First-principles data

Formula & Case & Method & Remark & Bond dissociation energy (BDE) at 0 K [eV] \\
\hline
gas-phase dissociation InH2Me → InH2 + CH3 & - & ωB97M-V//ωB97X-D3(BJ) & not checked against measurements & 2.75 \\
Ni(CO) + PH3 dissociation channel of the isolated Ni(CO)(PH3) molecule & - & r²SCAN-D4//ωB97X-D3(BJ) & not checked against measurements & 1.71 \\
the gas-phase dissociation ZrCp(OH)2 → Zr(OH)2 + Cp & - & ωB97M-V//ωB97X-D3(BJ) & not checked against measurements; a ground state's spin is unsure & 4.66 \\
reaction TaHF2(g) → TaHF(g) + F(g) & - & ωB97M-V//ωB97X-D3(BJ) & not checked against measurements; a ground state's spin is unsure & 6.94 \\
reaction IrH3(g) → IrH2(g) + H(g) & - & ωB97M-V//ωB97X-D3(BJ) & not checked against measurements & 3.10 \\
reaction POF(g) → PO(g) + F(g) & - & ωB97M-V//ωB97X-D3(BJ) & not checked against measurements & 5.68 \\
reaction OsBr3(g) → OsBr2(g) + Br(g) & - & B2GP-PLYP-D3(BJ)//ωB97X-D3(BJ) & not checked against measurements & 2.71 \\
reaction SnCl(OH)3(g) → Sn(OH)3(g) + Cl(g) & - & CCSD(T)//ωB97X-D3(BJ) & not checked against measurements & 3.79 \\
gas-phase dissociation SnMe3(acac) → SnMe3 + acac & acac: acetylacetonato & r²SCAN-D4//ωB97X-D3(BJ) & not checked against measurements & 3.16 \\
the gas-phase dissociation InF3(thf) → InF2(thf) + F & thf: tetrahydrofuran & PBE0-D3(BJ)//ωB97X-D3(BJ) & not checked against measurements & 4.57 \\
reaction ReO2F(g) → ReOF(g) + O(g) & - & ωB97M-V//ωB97X-D3(BJ) & not checked against measurements & 6.72 \\
reaction GeF2(NH2)(g) → GeF(NH2)(g) + F(g) & - & B2GP-PLYP-D3(BJ)//ωB97X-D3(BJ) & not checked against measurements & 3.11 \\
reaction HfOCl(g) → HfO(g) + Cl(g) & - & CCSD(T)//ωB97X-D3(BJ) & not checked against measurements & 4.12 \\
gas-phase dissociation SiMe3F → SiMe3 + F & - & ωB97M-V//ωB97X-D3(BJ) & not checked against measurements & 6.93 \\
reaction AlH2(SH)(g) → AlH(SH)(g) + H(g) & - & ωB97M-V//ωB97X-D3(BJ) & not checked against measurements & 3.61 \\
the gas-phase dissociation SiCl2(OH)2 → SiCl(OH)2 + Cl & - & ωB97M-V//ωB97X-D3(BJ) & not checked against measurements & 5.00 \\
the gas-phase dissociation SbF2Br → SbF2 + Br & - & ωB97M-V//ωB97X-D3(BJ) & not checked against measurements & 2.93 \\
reaction HfH3(g) → HfH2(g) + H(g) & - & r²SCAN-D4//ωB97X-D3(BJ) & not checked against measurements & 3.19 \\
gas-phase dissociation Zr(vinyl)(OMe)3 → Zr(OMe)3 + C2H3 & - & PBE0-D3(BJ)//ωB97X-D3(BJ) & not checked against measurements & 3.32 \\
reaction TeO2(OH)(g) → TeO(OH)(g) + O(g) & - & PBE0-D3(BJ)//ωB97X-D3(BJ) & not checked against measurements & 2.50 \\
gas-phase dissociation Si(NsBu2) → Si + NsBu2 & - & B2GP-PLYP-D3(BJ)//ωB97X-D3(BJ) & not checked against measurements & 3.81 \\
gas-phase dissociation Al(MeCp)Me2 → AlMe2 + MeCp & - & ωB97M-V//ωB97X-D3(BJ) & not checked against measurements & 3.47 \\
reaction RuCl2(CO)2(g) → RuCl(CO)2(g) + Cl(g) & - & r²SCAN-D4//ωB97X-D3(BJ) & not checked against measurements & 2.98 \\
gas-phase dissociation ZrMe3 → ZrMe2 + CH3 & - & ωB97M-V//ωB97X-D3(BJ) & not checked against measurements; a ground state's spin is unsure & 3.22 \\
reaction Te(SiH3)Cl(g) → Te(SiH3)(g) + Cl(g) & - & CCSD(T)//ωB97X-D3(BJ) & not checked against measurements & 2.47 \\
gas-phase dissociation Ru(dmpd) → Ru + dmpd & dmpd: 2,4-dimethylpentadienyl & r²SCAN-D4//ωB97X-D3(BJ) & not checked against measurements; an atom's spin-orbit lowering may be too small & 2.99 \\
reaction MoSCl(g) → MoS(g) + Cl(g) & - & r²SCAN-D4//ωB97X-D3(BJ) & not checked against measurements & 4.47 \\
gas-phase dissociation SiMe2(OMe) → SiMe2 + OCH3 & - & ωB97M-V//ωB97X-D3(BJ) & not checked against measurements & 3.59 \\
reaction RuH2(CO)(g) → RuH(CO)(g) + H(g) & - & ωB97M-V//ωB97X-D3(BJ) & not checked against measurements & 2.85 \\
the gas-phase dissociation Ru(CO)3(N2) → Ru(CO)3 + N2 & - & PBE0-D3(BJ)//ωB97X-D3(BJ) & not checked against measurements & 0.93 \\
reaction GeH4(g) → GeH3(g) + H(g) & - & B2GP-PLYP-D3(BJ)//ωB97X-D3(BJ) & not checked against measurements & 3.52 \\
the gas-phase dissociation GaH3(NHMe2) → GaH2(NHMe2) + H & - & ωB97M-V//ωB97X-D3(BJ) & not checked against measurements & 3.56 \\